Simulation summary

| crystal | space group | theory | result |
|---|---|---|---|
| trigonal Al$_{6}$Cu$_{3}$Rh | P3m1 | r²SCAN | absorption of a small sphere in water (400 to 700 nm) 11 μm²/μm³; absorption of a small sphere in water (700 to 1350 nm) 7.0 μm²/μm³ |
| Ba2MgPd2 | C2/m | r²SCAN | electrons per atom (filled shells, Ba 5p) 6.0; band centre from the Fermi level (filled shells, Ba 5p) -14.02 eV; electrons per atom (filled shells, Pd 4d) 9.7; band centre from the Fermi level (filled shells, Pd 4d) -2.75 eV |
| monoclinic HgAcRbSe$_{3}$ | P2$_{1}$/m | r2SCAN+rVV10 | field gradient Vzz (Rb) 1.79 ×10²¹ V/m²; field gradient's asymmetry (Rb) 0.24; quadrupole coupling size (Rb) 5.77 MHz; highest NQR line (Rb) 2.91 MHz; field gradient Vzz (Ac) 20.5 ×10²¹ V/m²; field gradient's asymmetry (Ac) 0.34 |
| RhTe6Br3 | R-3c | HSE06 | calculated band gap 1.68 eV |